formula  space group  case  theory  density of states within about 0.2 eV of the Fermi level [states/eV per atom]
Al4Cu2Co(001) surface  C2/m, #12  d_slab = 8.0 Å  DFT (PBEsol)  0.516